| formula | symmetry | system | method | result |
|---|---|---|---|---|
| WMoSe<sub>4</sub> | P-6m2 | - | optB88-vdW | cell volume per atom 22 Å³ per atom |
| PI3 | R-3 | at 4 GPa | LDA | m<sub>h</sub>* (harmonic average over directions) 0.630 m_0 |
| Mo<sub>2</sub>SSe<sub>3</sub> | - | ultrathin sheet, +1.6% biaxial strain in its plane | LDA | strain energy per atom 7.216 meV per atom; average in-plane stress (tensile positive) 2.305 N/m |
| Ta<sub>3</sub>Nb<sub>3</sub>AsP<sub>5</sub> | Cm | -2.4% uniaxial strain along [001] | PET-MAD-S 1.6 (machine-learned potential) | cell volume per atom 16 Å³ per atom |
| GeC | P-6m2 | - | PBEsol+D3(BJ) | density of electronic states g(E) within roughly 0.2 eV on either side of the Fermi level 0.369 states/eV per atom; mean Fermi velocity ⟨v<sub>F</sub>⟩ 10.12 10⁵ m/s; total energy with respect to the P63/mmc structure 491.1 meV per atom |
| AlGaN<sub>2</sub> | R-3m | - | r2SCAN | cell volume per atom 9 Å³ per atom |
| BiInBr<sub>6</sub> | - | ultrathin sheet, +4.8% biaxial strain in its plane | HSE06 | electron affinity 3.9 eV |
| IrAl<sub>3</sub> | Pmm2 | - | PBE | polycrystalline shear wave velocity 2.325 km s⁻¹; Debye temperature from elastic constants 319.0 K |